Calculations on Sc2Hf5Ti2N10 [Cmcm] with DFT (r2SCAN) yield a net magnetic moment μ of 0.0 Bohr magnetons per atom.
Calculations on Zn4Fe2Al3Ta3N12 [Pc] with DFT (r2SCAN) yield a net magnetic moment μ of 0.0 Bohr magnetons per atom.
Calculations on CsTi3W4Si14N28 [P-6] with DFT (r2SCAN) (remark: the magnetic order is undecided) yield a net magnetic moment μ of 0.0 Bohr magnetons per atom.
With DFT (r2SCAN), we obtain for BiScO4 [Cmmm] a net magnetic moment μ of 0.0 Bohr magnetons per atom.
With r²SCANh, we obtain for B-vanadia a net magnetic moment μ of 0.0 Bohr magnetons per atom.
Calculations on NiRhCu2ZnAl3 [R3m] with HSEsol yield a net magnetic moment μ of 0.0 Bohr magnetons per atom.
Calculations on Pd4Cu5 [I4/mmm] with DFT (r2SCAN) yield a net magnetic moment μ of 0.0 Bohr magnetons per atom.
With DFT (r2SCAN), we obtain for Mg6Pd [Cmcm] a net magnetic moment μ of 0.0 Bohr magnetons per atom.